First-principles data

According to HISS, (V_O + Cl) near the interface of amorphous Al2O3 with overlying orthorhombic Hf0.5Zr0.5O2(100) (0.7 Å from interface 1 on the amorphous Al2O3 side) (remark: one site in one model; not checked against measurements) has an E_bind of Cl (isolated-atom reference, positive = stable against loss of the atom), same charge +1 with and without the atom of 3.03 eV and a binding energy (positive if bound) relative to a free Cl atom (Fermi level at the CBM of orthorhombic Hf0.5Zr0.5O2) of 2.11 eV.